Simulation summary

According to r²SCAN+rVV10, Sr2GaGeO6 (Fm-3m) has a G-modulus of 97 GPa and an E-modulus of 246 GPa.
According to r²SCAN+rVV10, Ge$_5$As$_5$P$_{16}$ (No. 2) has a calculated density of 3.56 g/cm3 and an energy of cohesion of 3.55 eV per atom.
According to r²SCAN+U, Ni$_7$GeO$_{12}$ (No. 5) has a ΔE$_f$ of -1.09 eV per atom.
According to r²SCAN+rVV10, BaLi$_2$SiTe$_4$ (No. 121) has an atomic volume of 31.2 A^3/atom.
According to r²SCAN, Sc$_6$TeO$_{12}$ (No. 148) has a B$_0$ of 113 GPa.
At the r²SCAN+rVV10 level, PtSnTe (Pca21) shows a magnetization M of 0.00 μB per atom.
According to derived from strained cells' stresses (r²SCAN+rVV10), SnCsSb (No. 186) (temperature: 600, bands: hse06, carriers: holes, doping: 19) has a longitudinal elastic wave velocity v$_l$ of 2.9 km s⁻¹.
According to r²SCAN, ReRb$_3$O$_5$ (No. 2) has an atomic volume of 21.4 A^3/atom.
At the r²SCAN level, Sn$_2$Cs$_2$O$_3$(01$\bar{1}$5) surface (No. 166) shows a surface energy γ of 0.36 J m⁻².
According to HSE, Zn3AsP (P42/nmc) has a magnetization M of 0.00 μB per atom.
At the r²SCAN+rVV10 level, HfAs$_2$S$_2$ (No. 166) shows an atomic volume of 24.0 A^3/atom.
At the r²SCAN level, PtCo$_3$Fe$_8$(211) surface (No. 139) shows a surface energy γ of 2.70 J m⁻².
According to r²SCAN, the (01-14) surface of Ti3Nb2C3N2 (P-3m1) has a work function φ of 3.59 eV.
At the the Bethe-Salpeter equation (on r²SCAN's bands) level, Zn$_5$(NO$_3$)$_2$(OH)$_8$·2H$_2$O (No. 12) shows an E$_b$^BSE (lowest singlet exciton) of 3.186 eV, an energy spacing from the lowest singlet exciton (S$_1$) to the first nondark one of 2396 meV and a singlet–triplet exchange splitting of the lowest exciton of 394.0 meV.
At the r²SCAN+U level, MgFe2F6 (Pnnm) shows a largest local moment of 3.44 Bohr magnetons, a magnetisation μ$_{0M}$ of 0.00 T and an energy of the lowest non-ferromagnetic order relative to the ferromagnetic state of -11 meV per magnetic atom.
At the r²SCAN+rVV10, for the best-conducting or the mean polarisation level, AuPtTe$_4$ (No. 164) (remark: above a zero of ε1 at 5.96 eV that is too damped to count) shows a lowest plasmon excitation energy (polarization-averaged or polarized along the best-conducting direction) of 18.27 eV.
At the r²SCAN level, Ga$_2$In$_7$Ni$_9$ (No. 189) shows a G-modulus of 58 GPa and an E-modulus of 151 GPa.
According to r²SCAN, IrPTe (No. 61) has a ΔE$_f$ of -0.55 eV per atom.
According to r²SCAN, Ag$_2$Ba(10$\bar{1}$1) surface (No. 191) has a work function φ of 2.76 eV.
At the r²SCANh level, MgGa(CN$_2$)$_2$(OH) (No. 9) shows a magnetization M of 0.00 μB per atom.
At the G0W0 from r²SCAN level, 1T-PtS2 (P-3m1) (start: r²SCAN) shows a smallest direct quasiparticle gap from G0W0 on top of r2SCAN of 1.26 eV and a smallest vertical gap minus band gap by single-shot GW on r2SCAN orbitals of 0.48 eV.
According to G0W0 with spin-orbit coupling, Pb$_2$GeTa$_4$O$_{13}$ (No. 4) has a calculated E$_g$ of 3.87 eV.
At the Boltzmann equation in r²SCAN+rVV10 level, P$_2$S$_3$ (No. 13) (temperature: 300) shows a directionally averaged lattice thermal conductivity κ$_L$ at 300 K from the r2SCAN phonon BTE of 4.12 W/mK, a κ$_{lat}$ along the lowest-conductivity axis (T = 300 K, BTE, r²SCAN) of 0.67 W/mK, a r2SCAN+rVV10 anisotropy ratio (max/min) of the lattice thermal conductivity at 300 K of 12.2, an average frequency-normalised phonon broadening at 300 K from r2SCAN including dispersion interactions of 1.1 % and a ratio of coherence conductivity κ$_c$ to total lattice thermal conductivity κ$_L$ at 300 K (BTE with the r2SCAN functional) of 6.00 %.
According to r²SCAN, Al$_3$Ga$_9$Sc$_7$Sm$_9$La$_3$SbO$_{48}$ (No. 146) (remark: 4f levels left out) has a calculated direct band gap of 2.14 eV.